DFT results

compound	space group	system	functional	remark	conduction-band effective mass [m_e]	measured
LaSH	No. 187	pressure: 6 GPa	TASK	-	0.42	-
In4Hf2SiO12	P1	-	GGA-PBEsol	-	0.30	-
HCl	No. 62	pressure: 3 GPa	HSEsol	doubtful: the result may have an error that comes from the set-up or the analysis	0.50	-
Zn8SeTe7	Pmm2	-	HISS	-	0.15	-
body-centered cubic Ar	-	-	LDA (VWN)	-	0.61	Ar (solid, Fm-3m): electron mass = 0.45 m_e (from Wannier series of methyl iodide impurity, impurity absorption spectra)
RbCdCl2Br	No. 123	-	TASK	-	0.27	-
GeSc2Te4	No. 119	-	HSE06	-	0.40	-
AgSbS16F6	No. 15	-	r²SCAN+D3(BJ)	doubtful	2.20	-
RbTaI6	No. 166	-	HSEsol	-	1.57	-
SrMoS4	No. 141	(001) in-plane biaxial strain of +4.5%	GGA-PBEsol	-	0.58	-
MgGeN2	No. 166	-	GGA-PBEsol	doubtful: the gap is so narrow that the bands may be inverted	0.17	-
C13H11Br2N2Sb	No. 8	(001) in-plane biaxial strain of +1%	HSE06	doubtful: the cell may not be fully relaxed	3.44	-
CdInGaGeN4	No. 82	-3% strain along [100], no Poisson relaxation	r²SCAN	-	0.12	-
ordered Mg0.6Hg0.4Te	No. 119	-	HSE06	-	0.13	-
Sr4TeSe3	P4/mmm	-	r²SCAN-L	doubtful	0.39	-
alpha-SnS	Pnma	+1.6% biaxial strain in the (001) plane	r²SCAN	doubtful	0.26	unstrained SnS (orthorhombic, Pnma): electron mass = 0.45 m_e (density-of-states)
CaN6	No. 70	(100) in-plane biaxial strain of -2.4%	r²SCAN	-	0.84	-
CH4N2S	P21/c	at 2 GPa	r²SCAN+D3(BJ)	-	0.90	-
MgZn4SSe4	R3m	+0.75% biaxial strain in the (10-10) plane	r²SCAN	-	0.15	-
C2Cl4N3P	No. 63	pressure: 2 GPa	LDA	doubtful	3.00	-
BeMnSe2	No. 122	-	GGA-PBEsol	doubtful: two programs disagree under PBEsol	2.14	-
CaPb2Te3	No. 164	-	SCAN+rVV10	-	0.18	-
HgMoO4	No. 88	-	vdW-DF	-	0.56	-
InAlS2Se	Cmc21	+3% biaxial strain in the (010) plane, other dimensions held	LMBJ	-	0.42	-